DFT results

With r²SCAN-L, we obtain for LiAuP2 (C2/m, monoclinic) an enthalpy of formation of -0.37 eV atom⁻¹.